Computed values

an O vacancy near the interface of amorphous HfO2 on amorphous Al2O3, 1.9 Å into the amorphous Al2O3 from interface 1, at a site bonded to 3 Al by HSE06 (remark: one site in one model) → total spin moment in charge state +2 0.00 μ_B, closest Al–Al distance across the vacancy at charge +2 3.42 Å